When the reaction iPr-amd* → CH3CH(CH3)NC(CH2)NCH(CH3)CH3* + H* on Al/Cu-terminated η2-CuAl(001) (axes b < c < a) (iPr-amd: N,N'-diisopropylacetamidinate) is calculated with RPBE//rev-vdW-DF2 (remark: not checked against measurements), the reaction energy with each species adsorbed separately is 0.72 eV.